DFT results

Zn(NH3)CN2 in P2_12_12_1 | r²SCAN+rVV10 | total magnetic moment per atom: 0.0 Bohr magnetons per atom